At the r²SCAN level, LiCaCoF6 in P-31c (no spin) shows a volumetric mass density of 3.67 g/cm^3 and a cohesive energy of the solid of 4.54 eV/atom.
At the r2SCAN+rVV10 level, PtBaSi in P213, no. 198 shows a total magnetic moment per atom of 0.00 μB per atom.